Computed values

[PBEsol] MgScCo4 (F-43m): formation energy from the elements = -0.21 eV/atom
[HSE06] Zr2InGa (P4/mmm) (remark: without LO-TO splitting): maximum zone-center phonon frequency (no LO-TO splitting) = 220 cm^-1
[HSE06] Sc2TiZn3 (Cmmm, #65): volume = 17.8 A^3/atom
[PET-OMAD-S (machine-learned potential)] MgS4SiTl2 (I-42m, #121): Voigt–Reuss–Hill shear modulus = 11.71 GPa, aggregate Young's modulus Y (VRH) = 31.52 GPa, elastic constant C11 = 52.81 GPa, elastic constant C12 = 15.90 GPa, elastic constant C13 = 21.50 GPa, elastic constant C33 = 96.47 GPa
[HSE06] S8SiV4 (F-43m, #216): theoretical energy band gap = 0.00 eV
[r²SCAN] BIr (P4/nmm, #129): volume = 10.7 A^3/atom
[HSE06] Ga3Si5Zr4 (Cm, #8): density of electronic states g(E) within roughly 0.4 eV on either side of the Fermi level = 0.291 states/eV per atom
[HSE06] Cu2P2Zr (P-3m1, #164): formation energy from the elements = -0.78 eV/atom
[PET-OMAD-S (machine-learned potential)] CsRbSi2H4 (P1): volume = 24.6 A^3/atom
[HSE06] AuIrSc4 (P4/mmm, #123): theoretical energy band gap = 0.00 eV
[HSE06] Ag2AuZr (I4/mmm, #139): volume = 18.3 A^3/atom
[DSH] Br3ClKOV (P1, #1), +0.75% isotropic strain within the (001) plane: theoretical Eg (direct) = 3.615 eV
[SevenNet-0 (machine-learned potential)] Ba2O6TlV (I4/m, #87) (remark: without LO-TO splitting): maximum zone-center phonon frequency (no LO-TO splitting) = 744 cm^-1
[r²SCAN] FrHgNaS2 (I-4m2, #119): harmonic mean of the directional hole effective masses = 0.574 mₑ
[PET-OMat-S (machine-learned potential)] AgNi2V (P4/mmm, #123): Voigt–Reuss–Hill shear modulus = 47.05 GPa, aggregate Young's modulus Y (VRH) = 127.6 GPa, elastic constant C11 = 228.3 GPa, elastic constant C12 = 90.59 GPa, elastic constant C13 = 125.8 GPa, elastic constant C33 = 188.9 GPa
[LDA] ScAl4Sb2P3 (P1): conduction-band effective mass = 0.54 mₑ
[PET-OMat-S (machine-learned potential)] TaTiPd4Zn2 (Cmmm): Voigt–Reuss–Hill shear modulus = 60.17 GPa, aggregate Young's modulus Y (VRH) = 162.5 GPa, frequency of the highest optical mode at Γ in the computed cell = 234.9 cm^-1, mixing energy relative to TiPd2Zn and TaPd2Zn in the I4/mmm structure = -5.292 meV per atom, polycrystalline Poisson's ratio ν (Hill average) = 0.350, polycrystalline P-wave velocity = 4.924 km s⁻¹
[r²SCAN+rVV10] Co2MgMn (P4/mmm, #123): volume = 12.4 A^3/atom
[SevenNet-l3i5 (machine-learned potential)] GeRu2SiY (Fmm2, #42): volume = 17.4 A^3/atom
[r²SCAN+D3(BJ)] CdO4Sn3 (Amm2, #38), -1% isotropic strain within the (001) plane: density of electronic states g(E) within roughly 0.2 eV on either side of the Fermi level = 0.038 states/eV per atom, elastic strain energy = 1.839 meV per atom, average in-plane stress (tensile positive) = -1.795 GPa
[HSE06] IrAg5 (Cmmm): theoretical energy band gap = 0.00 eV
[HISS] MgLu2Zn (Fm-3m): density of electronic states g(E) within roughly 0.2 eV on either side of the Fermi level = 0.572 states/eV per atom, mean Fermi speed = 4.790 10⁵ m/s, Voigt–Reuss–Hill shear modulus = 37.49 GPa, aggregate Young's modulus Y (VRH) = 91.65 GPa, elastic constant C11 = 81.78 GPa, elastic constant C12 = 41.61 GPa
[TPSSh] ordered In0.5Al0.5P0.5As0.5 (R3m, #160): theoretical energy band gap = 1.96 eV
[LAK] AsGa5NP3 (R3m, #160) (remark: doubtful: it includes the strain energy of another functional's geometry): formation energy from the elements = -0.39 eV/atom